First-principles data

Calculations on a free-standing HfO$_2$ slab (parent phase: monoclinic P21/c, orientation: ($\bar{1}$11), cation layers: 6) (bare, doped with 1 N for O and 1 F for O per 44 Å² cell, dopants in the second cation layer) with one-shot HSE06 on r²SCAN+rVV10 orbitals and geometries (remark: not checked against measurements; the k-mesh can miss a band edge) yield an ionisation energy (face near the dopants) of 7.69 eV, an ionisation energy (far face) of 7.60 eV, an electron affinity (face near the dopants) of 2.28 eV, an electron affinity (far face) of 2.19 eV and a theoretical band gap (counting any surface states) of 5.4 eV. Calculations on a slab model of the orthorhombic Pca21 Hf$_{0.5}$Zr$_{0.5}$O$_2$ (111) surface (free-standing, 6 cation layers) (adsorbed OH⁻/H⁺ pairs at 1 per 45 Å² (anion on the positive face, cation on the negative), alternately stacked Hf and Zr planes, polar direction parallel to c) with one-shot HSE06 on r²SCAN+rVV10 orbitals and geometries (remark: not checked against measurements; sensitive to the arrangement of H; the k-mesh can miss a band edge) yield an ionisation energy (polarization's positive face) of 7.35 eV, an ionisation energy (polarization's negative face) of 6.71 eV, an electron affinity (polarization's positive face) of 2.05 eV, an electron affinity (polarization's negative face) of 1.41 eV and a theoretical band gap (counting any surface states) of 5.3 eV. With one-shot HSE06 on r²SCAN+rVV10 orbitals and geometries, we obtain for a free-standing ZrO$_2$ slab (parent phase: monoclinic P21/c, orientation: (001), cation layers: 3) (pristine surface) (remark: not checked against measurements; it may have no barrier to the lower form; only metastable; the k-mesh can miss a band edge) an ionisation energy (face with the higher vacuum level) of 8.07 eV, an ionisation energy (face with the lower vacuum level) of 7.84 eV, an electron affinity (face with the higher vacuum level) of 2.95 eV, an electron affinity (face with the lower vacuum level) of 2.72 eV and a theoretical band gap (counting any surface states) of 5.1 eV.